Simulation summary

monoclinic ordered Hf₀.₂₅Zr₀.₇₅S₂ [#6] was studied in rVV10, where its hole effective mass (harmonic mean over directions) equals 0.780 m₀, its VRH shear modulus G equals 19.83 GPa, its Hill-averaged Young's modulus equals 50.78 GPa, its highest Gamma-point phonon wavenumber of the calculated cell equals 330.1 cm⁻¹, its E_mix (ref. HfS₂ and ZrS₂, both R-3m) equals 0.438 meV per atom and its Poisson's ratio (Voigt–Reuss–Hill average) equals 0.280. Within mBJ, Al5As4Sb [I-4m2] (remark: doubtful) is found to have a hole effective mass (harmonic mean over directions) of 0.332 m₀. trigonal GaSbTeO₆ [#149] was studied in DFT (LDA) (remark: doubtful: it relaxed to a cell whose proportions differ from the given one's by over 8%), where its hole effective mass (harmonic mean over directions) equals 0.674 m₀, its VRH shear modulus G equals 27.48 GPa, its Hill-averaged Young's modulus equals 72.13 GPa, its elastic tensor component C11 equals 202.0 GPa and its elastic tensor component C12 equals 112.8 GPa. Within rVV10, orthorhombic Pb₂SO [#26] is found to have a hole effective mass (harmonic mean over directions) of 0.477 m₀ and a highest Gamma-point phonon wavenumber of the calculated cell of 390.2 cm⁻¹. Ca2SnI6 [C2/m] was studied in r2SCAN+rVV10, where its hole effective mass (harmonic mean over directions) equals 0.910 m₀. Within TASK, monoclinic NaSnH [#11] is found to have a hole effective mass (harmonic mean over directions) of 0.242 m₀. Within r2SCAN+D4, trigonal ordered Mg₀.₅Zn₃.₅S₃O [#156] is found to have a hole effective mass (harmonic mean over directions) of 0.528 m₀. monoclinic BaIn₂O₄ [#11] was studied in HISS+SOC (remark: doubtful), where its hole effective mass (harmonic mean over directions) equals 1.394 m₀. tetragonal Na₂HgTe₂ [#139] was studied in DFT (LDA) (remark: doubtful), where its hole effective mass (harmonic mean over directions) equals 0.664 m₀. orthorhombic ordered Ga₀.₅Al₀.₅As₀.₅Sb₀.₅ [#26] was studied in DFT-r2SCAN, where its hole effective mass (harmonic mean over directions) equals 0.173 m₀. Within r2SCAN+D3(BJ), monoclinic Be₃ZnAt₈ [#5] is found to have a hole effective mass (harmonic mean over directions) of 0.561 m₀, a highest Gamma-point phonon wavenumber of the calculated cell of 435.6 cm⁻¹ and an E_mix (ref. BeAt₂ and ZnAt₂, both Ibam) of 4.299 meV per atom. monoclinic Sb₄O₄SeS [#6] was studied in r2SCAN+D4 (remark: doubtful), where its hole effective mass (harmonic mean over directions) equals 0.837 m₀. trigonal GaAlAsBi [#156] was studied in TASK, where its hole effective mass (harmonic mean over directions) equals 0.054 m₀. trigonal BaLuO₆Cl [#149] was studied in WC, where its hole effective mass (harmonic mean over directions) equals 3.457 m₀. rhombohedral RbLi₂P [#166] was studied in DFT-r2SCAN, where its hole effective mass (harmonic mean over directions) equals 0.489 m₀. Within DFT-r2SCAN, Mg3BAsO3 [P63/mmc] is found to have a hole effective mass (harmonic mean over directions) of 0.284 m₀. triclinic Mn₃HgTe₄ [#1] was studied in HSE12s, where its hole effective mass (harmonic mean over directions) equals 0.433 m₀ and its maximum atom-resolved spin moment equals 4.720 μB. Within DFT-r2SCAN, orthorhombic BeCd₄SSe₄ [#44] is found to have a hole effective mass (harmonic mean over directions) of 0.302 m₀. cubic LiTiPtTl [#216] was studied in MS-B86bl, where its hole effective mass (harmonic mean over directions) equals 0.859 m₀. Within DFT-PBEsol, orthorhombic ordered In₀.₅Al₀.₅P₀.₅Sb₀.₅ [#17] (remark: doubtful: the gap is so narrow that the bands may be inverted) is found to have a hole effective mass (harmonic mean over directions) of 0.115 m₀. Within DFT-PBEsol, monoclinic SiN₃Cl [#11] is found to have a hole effective mass (harmonic mean over directions) of 1.339 m₀, a VRH shear modulus G of 3.49 GPa, a Hill-averaged Young's modulus of 8.83 GPa, a Poisson's ratio (Voigt–Reuss–Hill average) of 0.264 and a longitudinal sound velocity vl (polycrystalline) of 2.431 km/s. Within DFT-HSE06, rhombohedral Pb₇S₅Se₂ [#166] (remark: doubtful) is found to have a hole effective mass (harmonic mean over directions) of 0.144 m₀. rutile SnO2 [P42/mnm] (at 10 GPa) was studied in GLLB-SC, where its hole effective mass (harmonic mean over directions) equals 2.807 m₀. trigonal Mg₂SrS₃ [#164] was studied in MS0, where its hole effective mass (harmonic mean over directions) equals 0.545 m₀.